Simulation summary

[DFT-PBEsol] α-quartz GeO2 (P3221): lattice constant a = 4.988 Å, unit-cell parameter c = 5.692 Å, theoretical density = 4.250 g cm⁻³, average nearest-neighbor distance = 1.752 Å [measured: a = 4.987, c = 5.652 Å (α-quartz type, 299 K), density = 4.228 g/cm³ (α-quartz type, 298 K)]
[DFT-PBEsol] In3Sc3YN7 (R3m): formation energy from the elements = -1.07 eV atom⁻¹